First-principles data

According to r2SCAN, barium thallium vanadium oxide (Ba₂TlVO₆) in Fm3̄m has a mean electron effective mass of 0.32 m_e. At the r2SCAN level, In6 N1 P5 in C222 (remark: without LO-TO splitting) shows a highest zone-center phonon frequency of 459 cm-1. According to PBEsol, barium strontium iron oxide (BaSr₂FeO₅) in Immm (remark: doubtful) has a shear modulus (Hill average) of 57.56 GPa, a Young's modulus (Hill average) of 147.5 GPa, a Poisson's ratio (Hill average) of 0.281, a longitudinal speed of sound in a polycrystal of 5.682 km/s, a transverse speed of sound in a polycrystal of 3.134 km/s and an elastic Debye temperature of 430.2 K. At the LDA level, yttrium indium oxide (Y₇InO₁₂) in Pm shows a mean electron effective mass of 0.83 m_e. At the PET-OMat-S (machine-learned potential) level, L12 NbRh₃ (+3% biaxial strain in the (110) plane, other dimensions held) (remark: without LO-TO splitting) shows a highest zone-center phonon frequency of 195 cm-1. At the r²SCAN+D3(BJ)-ATM level, Bi2TlO4F in C2/m (remark: without LO-TO splitting) shows a highest zone-center phonon frequency of 485 cm-1. According to PBEsol, Ba2AgCu in R3m (-1% biaxial strain in the (11-20) plane) has a calculated band gap of 0.0 eV. At the r2SCAN level, C1 Pb1 Si4 in Imm2 shows a formation energy of 0.5 eV/atom.